## orthorhombic K₂BaAu₄ (Pmma)
r2SCAN meta-GGA results
net magnetic moment: 0.00 μB per atom

## FeCrO(PO4) (Pnnm)
r2SCAN+U results
net magnetic moment: 0.00 μB per atom

## CaIrSi (P4/nmm)
DFT (PBEsol) results
net magnetic moment: 0.00 μB per atom

## rhombohedral Ag₂Ta₄O₁₁ (R3̄c)
r2SCAN+rVV10 results
net magnetic moment: 0.00 μB per atom

## Na2Li2Ru7Ga2Al6 (I4/mmm)
r2SCAN+rVV10 results
net magnetic moment: 0.00 μB per atom

## orthorhombic CaThBr₆ (Pmma)
r2SCAN+rVV10 results
net magnetic moment: 0.00 μB per atom

## rhombohedral Mg₅SeS₄ (R3m)
HSE06+D3 results
net magnetic moment: 0.00 μB per atom

## Er6MnAl5O18 (P-1)
r2SCAN meta-GGA results
remark: 4f moments left out; the magnetic order is undecided
net magnetic moment: 0.13 μB per atom